Sb2Te3 in Pnma, 2D sheet, 2 layers / PBE+D3(BJ) / ionization potential 4.59 eV
Al2Ge2O7(0 0 1) in C2/c, 4.6 Å film / PBE0@PBE / ionization potential 8.39 eV
CdHgTe2 in Pmn21, (100) surface, 9.2 Å film / GGA-PBEsol / ionization potential 5.22 eV
Bi2Te3 in R-3m, sheet, 2 layers / LDA / ionization potential 5.18 eV [observed: Bi2Te3 (R-3m): ionisation energy = 5.3 eV (photoemission threshold)]
Nb2O5(0 1 0) in Pmmn, 12.9 Å film / PBE0@PBE / ionization potential 7.36 eV [observed: Nb2O5 (phase not stated): ionisation energy = 7.79 eV]
LaAgO2(11-20) in P63/mmc, 3.8 Å film / r²SCAN / ionization potential 4.87 eV
LiCuClBr(11-20) in P3m1, 3.9 Å film / WC / ionization potential 4.37 eV
SrBi2O6(11-20) in P-31m, 11.1 Å film / LDA / ionization potential 6.97 eV
2H-SiGe(10-10), 6.8 Å film, hydrogen-capped / AM05 / ionization potential 4.42 eV
SnGeSe2 in Pmc21, 2D sheet, 2 layers / LDA (remark: doubtful) / ionization potential 5.01 eV
Al4TeSeSO, 2D sheet / MS2 (remark: doubtful) / ionization potential 4.77 eV
ScGaN2(11-20) in P3m1, 8.4 Å film / LAK / ionization potential 4.53 eV
AlBN2(11-20) in R3m, 4.3 Å film / GGA-PBE / ionization potential 4.76 eV
3R-MoSe2, 2D sheet, 1 layer / optB88-vdW / ionization potential 5.44 eV
orthorhombic perovskite NaSbO3(1 0 0), 5.5 Å film / r²SCAN / ionization potential 6.35 eV
HfO2, film with its surfaces parallel to the (100) planes, about 9 Å thick, with Sn for the outermost Hf / revTPSS / ionization potential 5.48 eV